Formula, Symmetry, Theory, Result
Pd₉NbY₂, P4/mmm, r2SCAN, permittivity at 633 nm (ε1) 4.1; permittivity at 633 nm (ε2) 34
RuW₈, I4/mmm, r2SCAN, mean Bader basin volume (W) 15.6 Å³; mean Bader basin volume (Ru) 16.7 Å³
ScZnGe2, I4/mmm, r2SCAN, bulk modulus 87 GPa
PuBiRb₂Se₄, P2/m, r2SCAN+rVV10, volume 31.7 Å³ per atom
Zr₄Cu₃SrO₁₂, Im3̄, r2SCAN+U, energy above hull 58 meV/atom; density 5.83 g/cm³
Rh12GaB6, Im-3, r2SCAN, bulk modulus 235 GPa
La₄GeAs₂, I4̄2d, r2SCAN+rVV10, elastic constant (C11) 112 GPa; elastic constant (C12) 36.3 GPa; elastic constant (C13) 40.2 GPa; elastic constant (C33) 113 GPa; elastic constant (C44) 26.7 GPa; elastic constant (C66) 26.8 GPa
Ni₅V₃Ti₄, Amm2, r2SCAN, plasma frequency 1.84 eV; rms Fermi velocity 1.31 ×10⁵ m/s; resistivity times mean free path 20.8 ×10⁻¹⁶ Ω m²; lowest plasma frequency 1.42 eV; highest plasma frequency 2.12 eV; resistivity times mean free path along best axis 15.5 ×10⁻¹⁶ Ω m²
C₄H₄CdCl₂N₆, C2/c, r2SCAN + spin-orbit coupling, valence spin splitting 0.00 meV; valence spin splitting coefficient α 0.00 eV Å; conduction spin splitting 0.00 meV; conduction spin splitting coefficient α 0.00 eV Å
LiInNpCl6, P-31c, r2SCAN+U, field gradient Vzz (Li) -0.009 ×10²¹ V/m²; field gradient's asymmetry (Li) 0.00; quadrupole coupling size (Li) 0.0085 MHz; highest NQR line (Li) 0.0043 MHz; field gradient Vzz (In) -1.50 ×10²¹ V/m²; field gradient's asymmetry (In) 0.00
SnLa₄SbN, Cmcm, r2SCAN+rVV10, volume 29.7 Å³ per atom
PuAcRb₂S₄, P2/m, r2SCAN+rVV10, electron mass (along b) 2.8 m_e; electron mass (at 9° from the normal to the bc plane) 24 m_e
HfSiP, P4/nmm, r2SCAN, states at the Fermi level per eV per atom of its element (Hf 5d) 0.33; states at the Fermi level per eV per atom of its element (Si 3p) 0.19; states at the Fermi level per eV per atom of its element (P 3p) 0.28
cubic double perovskite MgSr₂TeO₆, -, r2SCAN shifted to the HSE06 gap, onset of direct absorption at 10 per μm 6.13 eV; direct absorption at 589 nm 0.00 per μm; efficiency of an ideal solar cell 0.5 μm thick by direct absorption 0.0 %
C₂₄H₂₄O₂S₆, P1̄, r2SCAN+rVV10 shifted to the HSE06 gap, calculated onset above band gap 0.02 eV; onset of direct absorption at 10 per μm 0.84 eV; efficiency of an ideal solar cell 0.5 μm thick by direct absorption 22.3 %
Na2CoGa2O6, C2/m, r2SCAN+U, distance to the next valence band of its spin 0.12 eV